Formula & Space group & System & experimental value & Theory & Remark & Mean electron effective mass [electron masses] \\
\hline
monoclinic Ge4SSe2Te & Pm & +2% biaxial strain in the (001) plane, other dimensions held & - & DFT-PBEsol & - & 0.22 \\
trigonal Al4InBN6 & P3m1 & - & - & DFT-PBE & - & 0.43 \\
NaCl-type gallium nitride & - & +0.8% uniaxial strain along [111] & unstrained GaN (P63mc): electron mass = 0.2 m_e & PW91 & - & 0.22 \\
InGaO3 & R-3 & +3.38% shear strain between [1-100] and [11-20] & - & DFT (r2SCAN) & - & 0.20 \\
Pb2ScTaS6 & Pmma & - & - & DFT (LDA) & - & 0.39 \\
trigonal Zn4Mg2Se3Te3 & P3m1 & - & - & DFT (r2SCAN) & - & 0.17 \\
orthorhombic SnSiSe2F2 & Pmn2_1 & - & - & GLLB-SC & - & 2.76 \\
monoclinic zirconium tetrafluoride & P2/c & - & - & DFT (LDA) & doubtful & 2.89 \\
hexagonal silica & P6_222 & - & SiO2 (amorphous): electron mass = 0.5 m_e (film, tunnelling effective mass, thermally grown thin oxide, Fowler-Nordheim tunnelling) & GLLB-SC & - & 0.56 \\
PbSi5C6 & P3m1 & - & - & DFT-PBE & doubtful: the gap is so narrow that the bands may be inverted & 0.45 \\
WMoS3Se & Cm & -3% biaxial strain in the (100) plane, other dimensions held & - & PBE+D3(BJ) & doubtful & 0.45 \\
rhombohedral ordered In0.5Al1.5O3 & R-3 & R-3 order with 50% unlike pairs & - & DFT-PBE & - & 0.35 \\